Computed values

## Mn2SnF6 (C2/m)
r2SCAN+U results
volume: 15.8 Å³/atom

## C12H11Br2NO2 (P-1, No. 2)
r2SCAN+rVV10 results
formation energy: -0.17 eV/atom

## BaMg2In4Al (R-3m, No. 166)
r2SCAN meta-GGA results
colour CIELAB (L*): 90
colour CIELAB (a*): -1
colour CIELAB (b*): 3
colour CIELAB (C*): 3

## Ca5Pb3 (P63/mcm, No. 193)
r2SCAN meta-GGA results
interband ε2 (0.5 eV): 20
interband ε2 (0.75 eV): 13
interband ε2 (1 eV): 10
interband ε2 (1.25 eV): 15
interband ε2 (1.5 eV): 13
interband ε2 (2 eV): 15

## Mg4Ir2Au (I4/mmm, No. 139)
r2SCAN meta-GGA results
remark: metallic, and in good metals electrons carry most of the heat
bulk over shear modulus: 2.62
longitudinal sound speed: 4.19 km/s
transverse sound speed: 2.10 km/s
mean sound speed: 2.36 km/s
Debye temperature: 271 K
minimum lattice thermal conductivity: 0.69 W/(m K)

## UCdBi2 (P4/mmm, No. 123)
r2SCAN+rVV10 results
computed band gap with spin-orbit coupling: 0.00 eV

## Ba2RhPd3Sn4 (P-4m2, No. 115)
r2SCAN meta-GGA results
nearest neighbours (Pd–Sn): 2.67 Å
nearest neighbours (Rh–Sn): 2.67 Å
nearest neighbours (Ba–Rh): 3.57 Å

## SnAt2 (P63mc, No. 186)
r2SCAN+rVV10 shifted to the HSE06 gap results
refractive index at 589 nm (across c): 3.57
refractive index at 589 nm (along c): 3.44